Within RPBE, W6/Ru(0001) (most stable structure located, not reacted with the substrate) (remark: the same calculation in r2SCAN+rVV10 missed its lab check; a larger cell may hold a lower, longer shape) is found to have a binding energy per atom against isolated adatoms (positive if bound) of 0.16 eV, an energy to detach one atom as an isolated adatom of 0.57 eV, an energy per atom relative to the bulk metal of 1.19 eV, a binding energy per atom against free atoms (positive if bound) of 6.47 eV, an energy to split into adsorbed clusters of 4 and 2 atoms of 1.24 eV and an energy to split into adsorbed clusters of 3 and 3 atoms of 1.09 eV.

Within r²SCAN-D4//ωB97X-D3(BJ), the gas-phase DI channel e⁻ + B(SiCl3)Cl2 → 2e⁻ + B(SiCl3)Cl⁺ + Cl (remark: not checked against measurements) is found to have a thermochemical threshold energy at 0 K of 12.36 eV.

an excess K atom dissolved in porous OSG (SiCOH) at two methyl groups per three Si (q = 0, average of the lowest-energy sites of the cells) was studied in HSE06 on r²SCAN geometries (remark: not checked against measurements; the glass is a bond-switching model; charge or spin leaves the guest in some cells), where its solution energy (against a free K atom) equals -0.20 eV.

RhBr4 → RhBr3 + Br (gas phase) was studied in ωB97M-V//ωB97X-D3(BJ) (remark: not checked against measurements; a ground state's spin is unsure), where its bond dissociation energy at 0 K equals 1.38 eV.

F dopant on the C sublattice at the Si core of the 30° Shockley partial on the basal plane in C1 Si1 in P6_3mc, no. 186 (4H polytype, Burgers vector 1/3⟨1-100⟩, line along ⟨11-20⟩, glide plane (0001), core structure: glide set, with its core atoms paired along the line, one defect per 12.3 Å of line) was studied in HSE06 on r²SCAN geometries (remark: the same calculation in r2SCAN missed its lab check in Si), where its binding energy to the dislocation (positive if they attract, charge +1) equals 1.81 eV and its binding energy to the dislocation (positive if they attract, charge -1) equals 2.95 eV.

Within DFT (LDA), perovskite SrZrO3 with 4 Ca for Sr in 8 formula units (one quasi-random cell, stress-free, space group Pm, pseudocubic axes a ≤ b ≤ c) (remark: not checked against measurements) is found to have a lattice constant a of 3.999 Å, a lattice constant b of 4.006 Å, a lattice constant c of 4.017 Å and a volume per formula unit of 64.35 Å³.

Within DFT-PBEsol, polar Pca2₁ Hf0.5Zr0.5O2 containing La on 6.25% of cation sites together with compensating O-site vacancies on 1.56% of O sites ((001) film, +3% biaxial strain, one Hf15Zr15La2O63 SQS) (remark: not checked against measurements) is found to have a calculated band gap (counting any defect levels) of 3.43 eV.

O-deficient, Sc-doped monoclinic Hf0.5Zr0.5O2 (P21/c), 12.5% of cation sites holding Sc and 3.12% of O sites empty for charge neutrality (Hf14Zr14Sc4O62 SQS supercell, one configuration, matched to the polar phase's (001) plane at -2% biaxial strain, own lowest-energy orientation) was studied in DFT (LDA) (remark: not checked against measurements), where its shortest edge of the pseudocubic cell equals 4.906 Å, its middle edge of the pseudocubic cell equals 5.039 Å and its longest edge of the pseudocubic cell equals 5.328 Å.

Cu-doped Σ9 (114)[1-10] symmetric tilt grain boundary in bcc Mo (A = 0.84 nm² per solute) was studied in RPBE (remark: the same calculation in r2SCAN missed its lab check), where its segregation energy from a substitutional site in bulk Mo (negative if bound) (most stable site) equals -0.87 eV.

TiBr4-adsorbed hydroxylated α-Al2O3 (0001) surface, 15.3 bridging OH groups/nm² (molecular adsorption, coverage 0.73 nm⁻²) was studied in RPBE-D3//r²SCAN+rVV10 (remark: not checked against measurements), where its adsorption energy (negative if bound) equals -1.31 eV.

Within r²SCAN+rVV10//PBE0-D3(BJ), the gas-phase reaction Al(CH3CH2CH2CH2)(CH3)2 → Al(CH3) + CH3CH2CH2CH2CH3 (remark: not checked against measurements) is found to have a reaction enthalpy at 298 K of 164.4 kJ/mol.

gaseous NbOF3 (name: trifluorooxoniobium) was studied in ωB97M-V without VV10//ωB97X-D3(BJ), where its dipole moment equals 1.15 D.